{"compound": "Si₁₃As₉", "space_group": "P2/m", "system": "temperature: 300", "method": "r²SCAN", "maximum directional lattice thermal conductivity at 300 K from the Boltzmann transport equation with r2SCAN [W/mK]": 47.60, "isotropic average of the lattice thermal conductivity tensor at 300 K without isotopic disorder (phonon Boltzmann equation, r2SCAN meta-GGA) [W/mK]": 23.45, "4ph scattering rate Γ_4ph normalised by the total rate for heat-carrying modes at 300 K (BTE with r2SCAN force constants) [%]": 8.0, "MFP below which phonons contribute 50% of κ_lat at 300 K (r²SCAN, BTE) [nm]": 209.2, "lattice contribution to the thermal conductivity along a at 300 K (Boltzmann transport, r2SCAN functional) [W/mK]": 11.88, "b-axis κl at T = 300 K obtained by solving the BTE with the r²SCAN functional [W/mK]": 47.60}
{"compound": "Sc₄Zr₂Si₃B₃Se₃", "space_group": "P6̄2m", "method": "r²SCAN", "K0 [GPa]": 133}
{"compound": "Zn₃Te₂Se (331̄) surface", "space_group": "Cc", "method": "r2SCAN+rVV10", "specific surface energy [J/m²]": 0.47}
{"compound": "Cu₂InSbS₄", "space_group": "Cm", "method": "HSE06", "calculated VBM–CBM gap [eV]": 1.38}